Calculated properties

NbV5Sb2 (space group P-4m2) by r²SCAN => DOS(EF) (with SOC) 0.40 per eV per atom
Ni14FeSb (space group P4/mmm) by r²SCAN => DOS(EF) (with SOC) 1.19 per eV per atom
Pd4Ti2ZrSb4 (space group Pm) by r²SCAN => DOS(EF) (with SOC) 0.24 per eV per atom
PtEuBa2O6 (space group Fm-3m) by r²SCAN => DOS(EF) (with SOC) 0.48 per eV per atom
In4Au3K (space group P4/mmm) by r²SCAN => DOS(EF) (with SOC) 0.40 per eV per atom
Ga6Hf5 (space group Cmmm) by r²SCAN => DOS(EF) (with SOC) 0.45 per eV per atom
La4GeTeS2 (space group P2/m) by r²SCAN+rVV10 => DOS(EF) (with SOC) 0.38 per eV per atom
BiSc2As (space group P63/mmc) by r²SCAN => DOS(EF) (with SOC) 0.26 per eV per atom
CrHf10Sb5 (space group I422) by r²SCAN => DOS(EF) (with SOC) 0.67 per eV per atom
Sc6Sb3As2Te (space group C2/m) by r²SCAN => DOS(EF) (with SOC) 0.24 per eV per atom
ZnIrTi (space group Cmcm) by r²SCAN => DOS(EF) (with SOC) 0.40 per eV per atom, spin-orbit-corrected cohesive energy E_coh 4.86 eV/atom
IrLa3Ba (space group C2/m) by r²SCAN => DOS(EF) (with SOC) 0.87 per eV per atom
Ga5Pt2La4 (space group P2/m) by r²SCAN => DOS(EF) (with SOC) 0.67 per eV per atom
PtPd2MgB (space group P4/mmm) by r²SCAN => DOS(EF) (with SOC) 0.51 per eV per atom
Re2U2C3 (space group C2/m) by r²SCAN => DOS(EF) (with SOC) 0.49 per eV per atom
NbBiSe2 (space group R-3m) by r²SCAN => DOS(EF) (with SOC) 0.63 per eV per atom
Ga2Au3Y (space group C2/m) by r²SCAN => DOS(EF) (with SOC) 0.35 per eV per atom
Ni3Bi2 (space group Ibam) by r²SCAN => DOS(EF) (with SOC) 0.98 per eV per atom
Bi2Pt7PdP2 (space group I4/mmm) by r²SCAN => DOS(EF) (with SOC) 0.54 per eV per atom
ZrTaMo (space group Imma) by r²SCAN => DOS(EF) (with SOC) 0.96 per eV per atom
SrPdSb3 (space group Pbcm) by r²SCAN+rVV10 => DOS(EF) (with SOC) 0.44 per eV per atom
Ir3Rh3Ti2 (space group Pm) by r²SCAN => DOS(EF) (with SOC) 0.72 per eV per atom, spin-orbit-corrected cohesive energy E_coh 6.22 eV/atom
Ti2Zn2Sn (space group Cmmm) by r²SCAN => DOS(EF) (with SOC) 0.41 per eV per atom
LaAgSbO (space group P4/nmm) by r²SCAN => DOS(EF) (with SOC) 0.27 per eV per atom